Q: What does r2SCAN meta-GGA give for Be2CdZn2Te5 (I-4m2)?
A: The ρ_calc is 5.460 g/cm³, the mean nearest-neighbor separation is 2.580 Å, the unit cell dimension a is 4.232 Å, the c-axis length is 30.54 Å and the average of the 4 shortest interatomic distances from the Be site is 2.505 Å.

Task: estimate the MACE-MPA-0+D3(BJ) (machine-learned potential) result for Rh4As4SeS3 (#8).
Answer: formation energy -0.66 eV per atom

Task: estimate the rVV10 result for PtSnTiS6 (#146) ((0001)-plane biaxial strain: +2.4%, cell clamped out of plane) (remark: doubtful: the cells may differ in a second way, such as a distortion that only some of them made, so their differences needn't come from the stated change).
Answer: strain energy 10.91 meV per atom

Task: estimate the r2SCAN meta-GGA result for CdZnPt8Co2 (#139) (under 5 GPa).
Answer: relative change in volume ΔV/V_0 -2.106 %

Q: What does DFT (PBEsol) give for BaCuGe3 (I4mm) (on the lattice of BaAuGe3)?
A: The lowest optical-branch frequency at the BZ center (negative for an imaginary mode) is 88.62 cm^-1.

Q: What does HSE06 hybrid DFT give for Pd3In (Pm-3m) (-1% uniaxial strain along [001]) (remark: without LO-TO splitting)?
A: The highest phonon wavenumber at q = 0 (without LO–TO splitting) is 195 cm^-1.

Task: estimate the r2SCAN meta-GGA result for Ga3NPSb (#156) (under 2 GPa).
Answer: relative change in volume ΔV/V_0 -2.379 %

Task: estimate the HSE06 hybrid DFT result for AlGe2Sb (#122) ((001) in-plane biaxial strain of -0.8%).
Answer: calculated E_g (direct) 0.964 eV, strain energy 1.120 meV per atom and mean in-plane stress σ_∥ (positive = tensile) -0.858 GPa